Simulation summary

DFT (r2SCAN) run on Mo5Bi14O36 [C2] finished: number of 2p electrons per oxygen atom in filled states = 4.9, VBM-referenced center of mass of the occupied O 2p partial DOS = -2.52 eV
r2SCAN+rVV10 run on C16H14IN5 [P2_1] finished: number of 5p electrons per iodine atom in filled states = 5.0, VBM-referenced center of mass of the occupied I 5p partial DOS = -1.60 eV
DFT (r2SCAN) run on Zn6PtPd [P4/mmm] finished: number of 4d electrons per palladium atom in filled states = 9.6, occupied Pd 4d band centre relative to EF = -3.57 eV, number of 5d electrons per platinum atom in filled states = 9.4, occupied Pt 5d band centre relative to EF = -3.73 eV, number of 3d electrons per zinc atom in filled states = 10, occupied Zn 3d band centre relative to EF = -7.83 eV
r2SCAN+rVV10 run on LaY2Bi3 [Immm] finished: number of 5d electrons per lanthanum atom in filled states = 2.0, number of 4f electrons per lanthanum atom in filled states = 0.2, occupied La 4f band centre relative to EF = -1.37 eV, number of 4d electrons per yttrium atom in filled states = 1.9, number of 6s electrons per bismuth atom in filled states = 1.6, occupied Bi 6s band centre relative to EF = -10.60 eV